DFT results

* ordered Ga0.5Al0.5F3 in P312: PBE0 energy of formation -3.22 eV per atom
* Ba5AgP3 in P63/mcm: DFT-r2SCAN energy of formation -0.99 eV per atom
* Ac2HPO2 in Cmcm: r²SCAN+D4 energy of formation -2.49 eV per atom
* Lu3Mg2N4 in R-3m: DFT-PBEsol energy of formation -1.38 eV per atom
* TlAcO3 in P21/m: DFT-r2SCAN energy of formation -2.19 eV per atom
* GaSiAsSe in R3m: vdW-DF3-opt2 energy of formation -0.29 eV per atom
* Hf4GeSe9 in R-3m: r²SCAN+rVV10 energy of formation -1.30 eV per atom
* Cs6O in I4/mmm: DFT-r2SCAN energy of formation -0.48 eV per atom
* CsScP2Se6 in P312: r²SCAN+rVV10 energy of formation -0.87 eV per atom
* cristobalite-like BPO4: DFT-r2SCAN energy of formation -2.47 eV per atom
* Si2P2S in Cmc21: r²SCAN+rVV10 energy of formation -0.32 eV per atom
* TbNbO4 in C2/c: DFT-r2SCAN energy of formation -3.48 eV per atom
* Al3BO6 in Pnma: DFT-HSE06 energy of formation -3.00 eV per atom
* Y3CS in C2/m: DFT-PBEsol energy of formation -1.11 eV per atom
* zircon LuVO4: DFT-HSE06 energy of formation -3.10 eV per atom
* Sr2InSbO6 in P21/c: DFT-HSE06 energy of formation -2.22 eV per atom